First-principles data

Within r2SCAN+rVV10, AlN(0001) with OH on three of every four top Al atoms and H₂O on the fourth, with adsorbed WF₆ (intact molecule, surface coverage 1.00 nm^-2) (remark: the slab has an unscreened polarization field; the surface is metastable, as it has a lower form; a bond of the surface opens) is found to have a shortest adsorbate–surface W–O distance of 1.83 angstrom, a smallest H-acceptor separation among surface-donated O-H···F hydrogen bonds of 1.50 angstrom and a largest adsorption-induced change in W-F bond length of 0.125 angstrom.